HSE06@PBE gives a 2D slab of HfSSe (+1% biaxial strain in its plane) a VBM depth below vacuum of 6.40 eV.